[r2SCAN] Fe2Hf3Ir (P4/mmm): m(Fe) = 1.33 μB
[r2SCAN] CuNiPdSe4 (Imma): m(Ni) = 0.84 μB, m(Pd) = 0.04 μB